According to rev-vdW-DF2, CH3CH(CH2)NC(CH3)O adsorbed on Co(0001) has a length of the longest C-N bond within the adsorbed species of 1.49 angstrom and a C-O bond length of the adsorbed species of 1.27 angstrom. At the rev-vdW-DF2 level, Ta(N(CH3)2)5 adsorbed on N-terminated ε-TaN(10-11) (remark: some starts fell apart, so it may be short-lived) shows a length of the longest C-N bond within the adsorbed species of 1.48 angstrom and a length of the longest C-H bond within the adsorbed species of 1.17 angstrom.